DFT results

Calculations on a film of calcium cyanamide (01-12) on molybdenum diselenide (0001) with r2SCAN+rVV10 yield an interfacial work of separation of 0.332 J m⁻², a shortest nearest-neighbor distance across the interface of 3.12 Å and an interface dipole of -0.134 eV.
With r2SCAN+rVV10, we obtain for a film of Zr2Ni (101) on arsenic pentoxide (101) (remark: this method failed a lab check: work of separation) an interfacial work of separation of 6.31 J m⁻².
With r2SCAN+rVV10, we obtain for the 2D heterostructure BiITe/WSSe a binding energy per unit area of 14.2 meV Å⁻², a separation between the two sheets of 3.65 Å and an interface dipole of 0.00899 eV.
With r2SCAN+rVV10, we obtain for P4/nmm LaOCl(001) on Fd-3m Ge(100) an interfacial work of separation of 0.345 J m⁻², a shortest nearest-neighbor distance across the interface of 3.56 Å and an interface dipole of 0.893 eV.
Calculations on Ge4Te3Se [#13] with r2SCAN+rVV10 yield a calculated density of 6.04 g/cm³, a decomposition energy (negative if stable) of 60 meV per atom and an energy of cohesion of 3.36 eV atom⁻¹.
Calculations on a film of calcium selenide (100) on cadmium metaarsenate (10-12) with r2SCAN+rVV10 yield an interfacial work of separation of 0.872 J m⁻², a shortest nearest-neighbor distance across the interface of 2.22 Å and an interface dipole of -1.21 eV.
Calculations on a film of CuAl (10-1) on RbDyO2 (10-14) with r2SCAN+rVV10 (remark: this method failed a lab check: work of separation) yield an interfacial work of separation of 1.17 J m⁻².
With r2SCAN+rVV10, we obtain for P4/nmm AgLaOS(102) on Fm-3m MgO(100) an interfacial work of separation of 0.841 J m⁻², a shortest nearest-neighbor distance across the interface of 2.07 Å and an interface dipole of 0.628 eV.
With r2SCAN+rVV10 with HSE06 band edges, we obtain for P-3m1 SiTe2(01-11) on Pnma Sb2S3(100) (remark: this method failed a lab check: a barrier's change between two metals on one substrate) an n-type barrier height of 0.843 eV and a p-type barrier height of 0.942 eV.
With r2SCAN+rVV10 with HSE06 band edges, we obtain for titanium dioxide (112) (I41/amd) on top of SiGe (110), fit 2 a valence band offset ΔE_v (positive if lower in SiGe) of -3.48 eV and a conduction band offset ΔE_c (positive if lower in SiGe) of -0.892 eV.
Calculations on La2CdO4 [Pnma] with r²SCAN yield a bulk elastic modulus of 98 GPa.
Calculations on a film of platinum (100) on Rb2Se3 (010) with r2SCAN+rVV10 (remark: this method failed a lab check: work of separation) yield an interfacial work of separation of 1.72 J m⁻².
Calculations on strontium hydride chloride (001) on top of tetragonal germanium dioxide (100) with r2SCAN+rVV10 with HSE06 band edges yield a valence band offset ΔE_v (positive if lower in GeO2) of 2.71 eV and a conduction band offset ΔE_c (positive if lower in GeO2) of 4.00 eV.
Calculations on a film of iron (110) on Ga2AsP (100) [zincblende (110)] with r2SCAN+rVV10 (remark: this method failed a lab check: work of separation) yield an interfacial work of separation of 2.82 J m⁻².
Calculations on manganese sulfide (100) on top of tellurium (10-10) with r2SCAN+rVV10 with HSE06 band edges yield a valence band offset ΔE_v (positive if lower in Te) of -0.496 eV and a conduction band offset ΔE_c (positive if lower in Te) of 1.91 eV.
With r2SCAN+rVV10 with HSE06 band edges, we obtain for strontium titanate (110) on top of La3TaO7 (001) a valence band offset ΔE_v (positive if lower in La3TaO7) of -0.944 eV and a conduction band offset ΔE_c (positive if lower in La3TaO7) of -2.54 eV.
With r2SCAN+rVV10, we obtain for a film of t-HfO2 (001) on copper cadmium tin sulfide (001) an interfacial work of separation of 0.346 J m⁻², a shortest nearest-neighbor distance across the interface of 2.15 Å and an interface dipole of -0.342 eV.
With r²SCAN, we obtain for Rh2Si [Pnma] a bulk elastic modulus of 242 GPa.
Calculations on yttrium on top of Cd2SeTe (110) with r²SCAN yield an interface energy E_int of -2.26 J m⁻².
Calculations on a film of PrCd (100) on SrMg2As2 (10-11), fit 3 with r2SCAN+rVV10 yield a shortest nearest-neighbor distance across the interface of 3.05 Å and an interface dipole of 0.631 eV.
With r2SCAN+rVV10, we obtain for P21/c La2Si2O7(011) on Pm-3m SrTiO3(110) an interfacial work of separation of 0.880 J m⁻², a shortest nearest-neighbor distance across the interface of 2.39 Å and an interface dipole of -0.210 eV.
With r2SCAN+rVV10, we obtain for a film of LiGa (111) on trinickel silicide (111) an interfacial work of separation of 1.94 J m⁻², a shortest nearest-neighbor distance across the interface of 2.38 Å and a Φ(LiGa) − Φ(Ni3Si) of -2.21 eV.
With r2SCAN+rVV10, we obtain for a film of titanium trialuminide (112) on beryllium oxide (10-10) (remark: this method failed a lab check: work of separation) an interfacial work of separation of 0.736 J m⁻².
With r2SCAN+rVV10, we obtain for Pm-3m SrMg(100) on I4/mcm Ba3SiO5(112) (remark: this method failed a lab check: work of separation) an interfacial work of separation of 0.872 J m⁻².